Calculated properties

formula, system, theory, remark, result
gaseous GeF3(NMe3), name: trifluoro(trimethylamine)germanium, ωB97M-V//ωB97X-D3(BJ), not checked against measurements, adiabatic ionization energy 6.33 eV
gaseous W(CO)2(PH3), name: dicarbonyl(phosphine)tungsten, ωB97M-V//ωB97X-D3(BJ), not checked against measurements; a ground state's spin is unsure, adiabatic ionization energy 6.86 eV
gaseous Mo(CO)3, name: tricarbonylmolybdenum, B2GP-PLYP-D3(BJ)//ωB97X-D3(BJ), this method's mean absolute error is over its lab check's limit, adiabatic ionization energy 8.25 eV
gaseous MePO3H2, name: methylphosphonic acid, ωB97M-V//ωB97X-D3(BJ), not checked against measurements, adiabatic ionization energy 10.12 eV
gaseous Zn(NHtBu), name: (tert-butylamido)zinc, B2GP-PLYP-D3(BJ)//ωB97X-D3(BJ), not checked against measurements; the ion is at best metastable, adiabatic ionization energy 7.31 eV
gaseous CHCO, -, ωB97M-V//ωB97X-D3(BJ), not checked against measurements, adiabatic ionization energy 9.82 eV
gaseous Co(CO)3, name: tricarbonylcobalt, CCSD(T)//ωB97X-D3(BJ), a large triples correction; spin-contaminated, adiabatic ionization energy 7.30 eV
gaseous Zr(OH)2, name: dihydroxozirconium, CCSD(T)//ωB97X-D3(BJ), not checked against measurements; a ground state's spin is unsure, adiabatic ionization energy 6.15 eV; EA_v 0.64 eV; adiabatic electron affinity 0.73 eV
gaseous ScEtCl, name: chloro(ethyl)scandium, ωB97M-V//ωB97X-D3(BJ), not checked against measurements, AIE (cation rearranges) 6.13 eV
gaseous CoCl(OH2), name: aquachlorocobalt, ωB97M-V//ωB97X-D3(BJ), not checked against measurements, adiabatic ionization energy 7.57 eV
gaseous LaCl(OiPr), name: chloro(isopropoxo)lanthanum, ωB97M-V//ωB97X-D3(BJ), not checked against measurements, adiabatic ionization energy 5.16 eV
gaseous NF2CF2, -, ωB97M-V//ωB97X-D3(BJ), not checked against measurements, adiabatic ionization energy 8.61 eV
gaseous IrO(OH), name: hydroxooxoiridium, B2GP-PLYP-D3(BJ)//ωB97X-D3(BJ), not checked against measurements, adiabatic ionization energy 9.68 eV; EA_v 1.13 eV; adiabatic electron affinity 1.80 eV; vertical electron detachment energy of the anion 2.59 eV
gaseous SnH(PH3), name: hydrido(phosphine)tin, ωB97M-V//ωB97X-D3(BJ), not checked against measurements, adiabatic ionization energy 6.38 eV
gaseous CCl2Br2, name: dibromodichloromethane, PBE0-D3(BJ)//ωB97X-D3(BJ), not checked against measurements; the ion is at best metastable, AIE (cation rearranges) 9.96 eV
gaseous CrOBr3, name: tribromooxochromium, CCSD(T)//ωB97X-D3(BJ), not checked against measurements; a large triples correction; a ground state's spin is unsure, adiabatic ionization energy 9.17 eV
gaseous c-C2H4O, name: ethylene oxide, r²SCAN-D4//ωB97X-D3(BJ), -, adiabatic ionization energy 10.21 eV
gaseous B(tBu)Cl, name: (tert-butyl)chloroboron, ωB97M-V//ωB97X-D3(BJ), not checked against measurements, adiabatic ionization energy 6.26 eV
gaseous AuBr2, name: gold dibromide, r²SCAN-D4//ωB97X-D3(BJ), "not checked against measurements; includes a large, rough spin-orbit shift; a ground state's spin is unsure; the ion may have a lower form", AIE (cation rearranges) 10.76 eV
gaseous HOPHO2, -, ωB97M-V//ωB97X-D3(BJ), not checked against measurements, AIE (cation rearranges) 7.04 eV
gaseous GaMe(CH2SiMe3), name: methyl(trimethylsilylmethyl)gallium, ωB97M-V//ωB97X-D3(BJ), not checked against measurements, adiabatic ionization energy 5.58 eV
gaseous ZrCl4(C2H4), name: tetrachloro(ethylene)zirconium, r²SCAN-D4//ωB97X-D3(BJ), not checked against measurements; DFT may falsely share the charge between the ion's pieces, IP_ad (cation is a complex of weakly interacting fragments) 9.47 eV
gaseous ZnMe(py), name: methyl(pyridine)zinc, ωB97M-V//ωB97X-D3(BJ), not checked against measurements, adiabatic ionization energy 4.71 eV
gaseous Zr(NH2)(NMe2), name: amido(dimethylamido)zirconium, PBE0-D3(BJ)//ωB97X-D3(BJ), not checked against measurements; a ground state's spin is unsure, adiabatic ionization energy 5.60 eV; EA_v 0.32 eV; adiabatic electron affinity 0.43 eV
gaseous PbOF, name: fluorooxolead, r²SCAN-D4//ωB97X-D3(BJ), not checked against measurements; a ground state's spin is unsure, adiabatic ionization energy 9.92 eV
gaseous (CH3)2CHNC(CH3)NC(CH3)2, -, ωB97M-V//ωB97X-D3(BJ), not checked against measurements, adiabatic ionization energy 7.85 eV
gaseous SnCl3(OSiH3), name: trichloro(siloxo)tin, r²SCAN-D4//ωB97X-D3(BJ), not checked against measurements; the ion is at best metastable, adiabatic ionization energy 10.24 eV
gaseous Se(CF3)2, name: bis(trifluoromethyl)selenium, B2GP-PLYP-D3(BJ)//ωB97X-D3(BJ), not checked against measurements, adiabatic ionization energy 10.11 eV; adiabatic electron affinity 0.83 eV; vertical electron detachment energy of the anion 2.74 eV
gaseous GeH(iPr), name: hydrido(isopropyl)germanium, ωB97M-V//ωB97X-D3(BJ), not checked against measurements, adiabatic ionization energy 7.92 eV
gaseous SiH3, name: silyl radical, ωB97M-V//ωB97X-D3(BJ), -, adiabatic ionization energy 7.97 eV; adiabatic electron affinity 1.45 eV
gaseous OsCp, name: (cyclopentadienyl)osmium, B2GP-PLYP-D3(BJ)//ωB97X-D3(BJ), not checked against measurements; a structure keeps a stray imaginary mode, adiabatic ionization energy 6.11 eV; EA_v 0.68 eV
gaseous Zn(OtBu), name: (tert-butoxo)zinc, r²SCAN-D4//ωB97X-D3(BJ), not checked against measurements; the ion is at best metastable, adiabatic ionization energy 8.03 eV